First-principles data

When a 4-atom Re cluster on α-cristobalite SiO2(101) with 4.9 F per nm² (lowest flat-lying form) is calculated with r2SCAN+rVV10, the shortest Re-Re distance in the cluster is 2.25 Å, the min. distance to a surface fluorine atom is 2.35 Å, the sum of the Bader charges of the cluster atoms is 0.13 e, the ms of the cluster (Hirshfeld, net) is 2.0 Bohr magnetons and the adhesion energy from a single-point free-cluster reference at the supported geometry (positive if bound) is 0.96 eV. We ran r2SCAN+rVV10 on 4-atom Re nucleus on an Ir(111) substrate (energetically preferred 3D or upright adsorption geometry) and found that its shortest Re-Re distance in the cluster is 2.40 Å, its min. distance to a surface iridium atom is 2.50 Å, its sum of the Bader charges of the cluster atoms is 1.20 e, its ms of the cluster (Hirshfeld, net) is 0.0 Bohr magnetons and its adhesion energy from a single-point free-cluster reference at the supported geometry (positive if bound) is 13.98 eV. We ran r2SCAN+rVV10 on a 5-atom rhenium nucleus on clean WC(0001) (W-terminated) (minimum-energy surface-parallel geometry) and found that its shortest Re-Re distance in the cluster is 2.53 Å, its min. distance to a surface tungsten atom is 2.49 Å, its sum of the Bader charges of the cluster atoms is -1.76 e, its ms of the cluster (Hirshfeld, net) is 0.0 Bohr magnetons and its adhesion energy from a single-point free-cluster reference at the supported geometry (positive if bound) is 21.01 eV.